Computed values

Compound  Functional  Valence band discontinuity ΔE_v (positive if higher in the film) [eV]  Conduction band discontinuity ΔE_c (positive if higher in the film) [eV]
P31c Si3N4(10-10) on R-3m Bi2Te3(0001)  r²SCAN+rVV10 with HSE06 band edges  -1.59  4.29
P-43m Cu3VSe4(110) on P4mm BaTiO3(110), fit 2  r²SCAN+rVV10 with HSE06 band edges  2.18  0.590
Fd-3m Si(110) on Pna21 MgSiN2(010)  r²SCAN+rVV10 with HSE06 band edges  2.74  -1.73
LiC(101) (Immm) covered by GaN(10-10) (P63mc)  r²SCAN+rVV10 with HSE06 band edges  1.19  -0.251